Formula & Space group & Theory & Result \\
\hline
Sc$_3$SnTe$_2$ & C2/m, monoclinic & r2SCAN+rVV10 & Sc–Sn nearest-neighbor distance 2.87 angstrom; Sc–Te nearest-neighbor distance 2.93 angstrom \\
Al$_2$GaZr & I4/mmm, tetragonal & DFT (r2SCAN) & closest Al–Al contact distance 2.77 angstrom; Zr–Ga nearest-neighbor distance 2.77 angstrom \\
HfSi$_2$Zr & Pmn2$_1$, orthorhombic & DFT (r2SCAN) & closest Si–Si contact distance 2.46 angstrom; Hf–Si nearest-neighbor distance 2.71 angstrom; Zr–Si nearest-neighbor distance 2.73 angstrom \\
K$_3$LuO$_9$Si$_3$ & Pmn2$_1$, orthorhombic & DFT (r2SCAN) & Si–O nearest-neighbor distance 1.60 angstrom; Lu–O nearest-neighbor distance 2.15 angstrom; K–O nearest-neighbor distance 2.63 angstrom \\
MgPdY & P-62m, hexagonal & DFT (r2SCAN) & Mg–Pd nearest-neighbor distance 2.72 angstrom; Y–Pd nearest-neighbor distance 3.03 angstrom \\
CuMgSc & P-62m, hexagonal & DFT (r2SCAN) & Mg–Cu nearest-neighbor distance 2.60 angstrom; Sc–Cu nearest-neighbor distance 2.86 angstrom \\
AgBr$_5$CsNp & C2/c, monoclinic & r2SCAN+U & Ag–Br nearest-neighbor distance 2.69 angstrom; Np–Br nearest-neighbor distance 2.90 angstrom; Cs–Br nearest-neighbor distance 3.61 angstrom \\
Ac$_3$Se$_2$Tl & Immm, orthorhombic & r2SCAN+rVV10 & Ac–Se nearest-neighbor distance 3.19 angstrom; Tl–Ac nearest-neighbor distance 3.24 angstrom \\
chromium antimonate & P2$_1$/c, monoclinic & r2SCAN+U & Sb–O nearest-neighbor distance 1.96 angstrom; Cr–O nearest-neighbor distance 1.99 angstrom \\
AlIrTi & P-62m, hexagonal & DFT (r2SCAN) & Ir–Al nearest-neighbor distance 2.54 angstrom; Ti–Ir nearest-neighbor distance 2.70 angstrom \\
BaF$_8$Re & P4/nmm, tetragonal & DFT (r2SCAN) & Re–F nearest-neighbor distance 1.92 angstrom; Ba–F nearest-neighbor distance 2.79 angstrom \\
Mo$_4$V$_5$W & P4/mmm, tetragonal & DFT (r2SCAN) & V–Mo nearest-neighbor distance 2.64 angstrom; V–W nearest-neighbor distance 2.66 angstrom \\